Formula & Space group & Functional & Remark & Formation energy from the elements [eV per atom] \\
\hline
WSTe & R3m & r2SCAN+rVV10 & doubtful: it includes the strain energy of another functional's geometry & -0.45 \\
GaAlNP & P3m1 & DFT (LDA) & - & -0.49 \\